DFT results

Crystal & Space group & System & Method & Remark & Result \\
\hline
Nb$_{4}$N$_{3}$ & I4/mmm, No. 139 & Pt diffusion by exchange with a vacancy, Nb sublattice, paired with V_Nb, rich limits at the elemental references or the onset of spontaneous vacancy formation, other compounds not considered & PBEsol on r2SCAN geometries & the same calculation in r2SCAN missed its lab check; diffusion in real samples may be far faster & Nb-rich activation energy for diffusion via equilibrium vacancies 4.98 eV; N-rich activation energy for diffusion via equilibrium vacancies 2.94 eV \\
Pd2Si & P-62m & Cd migration by the vacancy mechanism, on Pd's site, paired with a vacancy of Pd, rich limits set by the pure elements or spontaneous vacancies, ignoring other compounds & RPBE on r2SCAN geometries & the same calculation in r2SCAN missed its lab check; diffusion in real samples may be far faster & Pd-rich activation energy for diffusion via equilibrium vacancies 2.46 eV; Si-rich activation energy for diffusion via equilibrium vacancies 1.46 eV \\